Computed values

When a (11-20)-oriented LaLuO₃ surface (P6₃/mmc, #194) (5.7 Å thin film) is calculated with SevenNet-l3i5 (machine-learned potential), the E_surf is 1.02 J m-2. When a (10-10)-oriented SrCaF₂ surface (R-3m, #166) (11.8 Å thin film) is calculated with DFT (PBEsol), the WF is 2.73 eV. We ran DFT (r2SCAN) on GaVO₄ (P2/c, #13) (remark: doubtful) and found that its hole eff. mass (directional harmonic avg.) is 1.112 mₑ. We ran HSE12s on the (010) surface of TiAlNb2C4 (C2/m) (7.7 Å film) and found that its WF is 4.29 eV. We ran PBEsol+DMFT on YPtPdIn (F-43m, #216) and found that its largest paramagnetic-state d-shell local moment at long times is 0.012 μ_B, its largest instantaneous d-electron local moment is 0.697 μ_B and its ratio of the quasiparticle effective mass to the band mass is 1.005. We ran HISS+SOC on the (100) surface of NiBi4 (P4/nbm) (6.5 Å film) (remark: doubtful: it includes the strain energy of another functional's geometry) and found that its E_surf is 0.26 J m-2. We ran DFT (r2SCAN) on Y₆PSe₃S₂ (C2/m, #12) and found that its shortest nearest-neighbor distance is 2.715 Å. We ran MACE-MPA-0 (machine-learned potential) on double perovskite La₂NiPtO₆ (remark: without LO-TO splitting) and found that its ω_max(Γ) is 575 cm^-1. When a neutral Ta-on-W antisite (8-fold site) in TaW2Mo (P4mm) (32-atom cell, from the pure elements) is calculated with PET-OMAD-S (machine-learned potential), the energy of formation is -0.26 eV. We ran HISS on a (110)-oriented V₅Al₄ surface (I4/mmm, #139) (12.2 Å thin film) and found that its theoretical bandgap is 0.00 eV. We ran MACE-MPA-0 (machine-learned potential) on Mg2CdZn2S5 (I-4m2) and found that its isotropic shear modulus μ (Hill approximation) is 22.29 GPa, its modulus of elasticity (Hill average) is 59.54 GPa, its C11 is 100.4 GPa, its C12 is 29.64 GPa, its C13 is 51.71 GPa and its C33 is 76.96 GPa. We ran hybrid DFT (HSE06) on Sr2Ag2Ge (C2/c) and found that its N(E) within ~0.2 eV of EF is 0.128 states/eV per atom. When a (110)-oriented FeCoSb₄ surface (P2/m, #10) (8.4 Å thin film) is calculated with DFT (LDA) (remark: doubtful), the N(E) within ~0.2 eV of EF is 0.851 states/eV per atom, the spin polarization near the Fermi level is -1.23 % and the maximum local spin moment is 1.069 μ_B. When a neutral Ta-on-Mo antisite (next to 4 Mo and 4 Ta) in Ta2Mo3 (R-3m) (35-atom cell, Ta-rich) is calculated with PET-MAD-S 1.6 (machine-learned potential), the energy of formation is -0.26 eV. We ran DFT (PBEsol) on Nb₄W₃Mo₂ (P-3m1, #164) and found that its B0 is 248 GPa. We ran DFT (PBEsol) on a (010)-oriented Ca₃PdNi surface (P2₁/m, #11) (4.2 Å thin film) and found that its E_surf is 0.74 J m-2. We ran DFT (r2SCAN) on a neutral Ge-on-Ni antisite in Hf4NiGe (I422) (24-atom cell) and found that its mean radial shift ⟨Δr⟩ of the defect's first neighbours (negative if inward) is 0.032 Å and its greatest distance moved by any host atom is 0.086 Å. When the (110) surface of TiTaWAl (P4mm) (9.2 Å film) is calculated with r2SCAN+SOC, the N(E) within ~0.2 eV of EF is 0.707 states/eV per atom. When a free-standing 2D crystal of Zr₃TaSe₈ is calculated with GFN1-xTB (tight binding), the N(E) within ~0.4 eV of EF is 0.579 states/eV per atom. When LaRuNiGa2 (P4/nmm) is calculated with hybrid DFT (HSE06) (remark: doubtful: it includes the strain energy of another functional's geometry), the formation energy from the elements is -0.58 eV atom⁻¹. When HfMoZr₄N₆ (Pm, #6) is calculated with DFT (PBEsol), the Debye characteristic temperature from elastic data is 618.1 K. When the (11-20) surface of Sc2Pd3Sn2 (R3m) (11.3 Å film) is calculated with HISS, the WF is 4.06 eV. We ran DFT (PBEsol) on Cd3Se2Te (I-4m2) (remark: doubtful: it relaxed to a cell whose proportions differ from the given one's by over 8%) and found that its theoretical bandgap is 0.39 eV. When Hg₂SiTe₄ (I-42m, #121) is calculated with PET-MAD-S 1.6 (machine-learned potential), the B0 is 25 GPa.